DFT results

At the hybrid DFT (HSE06) level, BaLaGaO4 in P2_12_12_1 (temperature: 300) shows a κ_L along the highest-κ_L direction (HSE06, 300 K) of 1.79 W m-1 K-1, a mean phonon thermal conductivity κ_ph at room temperature for isotopically pure material (Boltzmann transport, HSE06) of 1.75 W m-1 K-1, a 4ph share of the total scattering rate of heat-carrying phonons at room temperature (HSE06 phonon BTE) of 8.9 %, a Λ at κ_cum/κ_L = 0.5 (HSE06 phonon BTE, 300 K) of 20.9 nm, an a-axis lattice thermal conductivity at room temperature (BTE, HSE06) of 1.68 W m-1 K-1 and a bb component of the lattice thermal conductivity tensor at room temperature (BTE with HSE06 force constants) of 1.79 W m-1 K-1.

At the hybrid DFT (HSE06) level, BaSrScGaO5 in C2 (temperature: 300) shows a κ_L along the highest-κ_L direction (HSE06, 300 K) of 3.00 W m-1 K-1, a mean phonon thermal conductivity κ_ph at room temperature for isotopically pure material (Boltzmann transport, HSE06) of 2.70 W m-1 K-1, a 4ph share of the total scattering rate of heat-carrying phonons at room temperature (HSE06 phonon BTE) of 6.6 %, a Λ at κ_cum/κ_L = 0.5 (HSE06 phonon BTE, 300 K) of 48.3 nm, an a-axis lattice thermal conductivity at room temperature (BTE, HSE06) of 2.76 W m-1 K-1 and a bb component of the lattice thermal conductivity tensor at room temperature (BTE with HSE06 force constants) of 3.00 W m-1 K-1.

According to hybrid DFT (HSE06), langasite-type La3Ga5HfO14 (temperature: 300) has a κ_L along the highest-κ_L direction (HSE06, 300 K) of 1.20 W m-1 K-1, a mean phonon thermal conductivity κ_ph at room temperature for isotopically pure material (Boltzmann transport, HSE06) of 1.03 W m-1 K-1, a 4ph share of the total scattering rate of heat-carrying phonons at room temperature (HSE06 phonon BTE) of 20.1 %, a Λ at κ_cum/κ_L = 0.5 (HSE06 phonon BTE, 300 K) of 1.0 nm, an a-axis lattice thermal conductivity at room temperature (BTE, HSE06) of 0.94 W m-1 K-1 and a bb component of the lattice thermal conductivity tensor at room temperature (BTE with HSE06 force constants) of 0.94 W m-1 K-1.

According to hybrid DFT (HSE06), Ba4Ga5AlO12Te in I-4 (temperature: 300) has a κ_L along the highest-κ_L direction (HSE06, 300 K) of 1.73 W m-1 K-1, a mean phonon thermal conductivity κ_ph at room temperature for isotopically pure material (Boltzmann transport, HSE06) of 1.73 W m-1 K-1, a 4ph share of the total scattering rate of heat-carrying phonons at room temperature (HSE06 phonon BTE) of 13.0 %, a Λ at κ_cum/κ_L = 0.5 (HSE06 phonon BTE, 300 K) of 59.6 nm, an a-axis lattice thermal conductivity at room temperature (BTE, HSE06) of 1.73 W m-1 K-1 and a bb component of the lattice thermal conductivity tensor at room temperature (BTE with HSE06 force constants) of 1.73 W m-1 K-1.

According to hybrid DFT (HSE06), SrLa3LuSi3O13 in P2_1 (temperature: 300) has a κ_L along the highest-κ_L direction (HSE06, 300 K) of 1.57 W m-1 K-1, a mean phonon thermal conductivity κ_ph at room temperature for isotopically pure material (Boltzmann transport, HSE06) of 1.55 W m-1 K-1, a 4ph share of the total scattering rate of heat-carrying phonons at room temperature (HSE06 phonon BTE) of 16.2 %, a Λ at κ_cum/κ_L = 0.5 (HSE06 phonon BTE, 300 K) of 21.3 nm, an a-axis lattice thermal conductivity at room temperature (BTE, HSE06) of 1.56 W m-1 K-1 and a bb component of the lattice thermal conductivity tensor at room temperature (BTE with HSE06 force constants) of 1.54 W m-1 K-1.

At the hybrid DFT (HSE06) level, BaLa3SbSi3O13 in P2_1 (temperature: 300) shows a κ_L along the highest-κ_L direction (HSE06, 300 K) of 0.85 W m-1 K-1, a mean phonon thermal conductivity κ_ph at room temperature for isotopically pure material (Boltzmann transport, HSE06) of 0.82 W m-1 K-1, a 4ph share of the total scattering rate of heat-carrying phonons at room temperature (HSE06 phonon BTE) of 19.3 %, a Λ at κ_cum/κ_L = 0.5 (HSE06 phonon BTE, 300 K) of 10.5 nm, an a-axis lattice thermal conductivity at room temperature (BTE, HSE06) of 0.85 W m-1 K-1 and a bb component of the lattice thermal conductivity tensor at room temperature (BTE with HSE06 force constants) of 0.81 W m-1 K-1.

At the hybrid DFT (HSE06) level, Sr3PbHf4Ge4O20 in C2 shows a κ_L along the highest-κ_L direction (HSE06, 300 K) of 1.73 W m-1 K-1.